CrNi5P [P4/mmm, No. 123] was studied in r2SCAN, where its magnetisation equals 0.47 T and its spin polarisation at Fermi level equals 85 %. Within r²SCAN+rVV10, RbNaCe2S4 [Imma, No. 74] is found to have a magnetisation of 0.11 T. Within r2SCAN, BaMg2NiIn [P4/mmm] is found to have a magnetisation of 0.081 T and a spin polarisation at Fermi level of 18 %. RbCoVCl6 [C2, No. 5] was studied in r²SCAN+U+rVV10, where its magnetisation equals 0.047 T. KAgInF6 [C2, No. 5] was studied in r2SCAN, where its magnetisation equals 0.073 T. Within r2SCAN, FePt6Au [P4/mmm, No. 123] is found to have a magnetisation of 0.49 T and a spin polarisation at Fermi level of 0.0 %. Tl3VCl7 [Cm, No. 8] was studied in r²SCAN+U+rVV10, where its magnetisation equals 0.038 T. K6AgSn2 [R-3m] was studied in r2SCAN, where its magnetisation equals 0.029 T and its spin polarisation at Fermi level equals -14 %. Within r²SCAN+U, Rb2PbCoO4 [I-4, No. 82] is found to have a magnetisation of 0.24 T. Y2NiFeO6 [P21/c, No. 14] was studied in r²SCAN+U, where its magnetisation equals 0.64 T and its spin polarisation at Fermi level equals 100 %. RbCuAm2S4 [Cmcm, No. 63] was studied in r2SCAN, where its magnetisation equals 0.71 T and its spin polarisation at Fermi level equals 100 %. Within r²SCAN+rVV10, BaPu2Se4 [Cmcm, No. 63] is found to have a magnetisation of 0.27 T. Ruddlesden–Popper Sr3Ru2O7 [Ccce, No. 68] was studied in r2SCAN, where its magnetisation equals 0.30 T and its spin polarisation at Fermi level equals -100 %. LaTiSn [P4/nmm, No. 129] was studied in r2SCAN, where its magnetisation equals 0.051 T and its spin polarisation at Fermi level equals 9 %. MoICl3 [Cc, No. 9] was studied in r²SCAN+U+rVV10, where its magnetisation equals 0.17 T and its spin polarisation at Fermi level equals 100 %. ScNb2Ru3 [P4/mmm, No. 123] was studied in r2SCAN, where its magnetisation equals 0.029 T and its spin polarisation at Fermi level equals 32 %. BaCrCoP2 [I-4m2] was studied in r2SCAN, where its magnetisation equals 0.13 T and its spin polarisation at Fermi level equals 46 %. ScRu4ZnGa2 [P4/mmm] was studied in r2SCAN, where its magnetisation equals 0.20 T and its spin polarisation at Fermi level equals -40 %. MgZrCo4 [F-43m] was studied in r2SCAN, where its magnetisation equals 0.76 T and its spin polarisation at Fermi level equals -56 %. MgTi8O16 [P1, No. 1] was studied in r²SCAN+U, where its magnetisation equals 0.085 T. Within r²SCAN+rVV10, Rb4NaCe3Se8 [R-3m, No. 166] is found to have a magnetisation of 0.023 T and a spin polarisation at Fermi level of 100 %. NpO2(SO4) [P21/c, No. 14] was studied in r²SCAN+U, where its magnetisation equals 0.094 T. BaCaF5 [Pmmm, No. 47] was studied in r2SCAN, where its magnetisation equals 0.11 T and its spin polarisation at Fermi level equals -100 %. Within r2SCAN, MgCo2Al3 [P4/mmm, No. 123] is found to have a magnetisation of 0.20 T and a spin polarisation at Fermi level of 35 %.